[PBE+D3(BJ)] SbI4 (Imma): formation enthalpy = -0.49 eV per atom
[MACE-MPA-0 (machine-learned potential)] BaSrHf2O6 (Cmmm): Voigt–Reuss–Hill shear modulus = 94.03 GPa, polycrystalline Young's modulus (Hill) = 234.3 GPa, Hill-averaged Poisson ratio = 0.246, longitudinal wave velocity of the polycrystalline aggregate = 5.994 km s⁻¹, isotropic aggregate V_S = 3.479 km s⁻¹, elastic-constant Debye temperature T_D = 471.4 K
[DFT (LDA)] GaAl3O6 (R3): volume per atom = 8.6 Å^3/atom
[PET-MAD-S 1.6 (machine-learned potential)] Ga2Al2N3P (Pm): bulk modulus B_0 = 160 GPa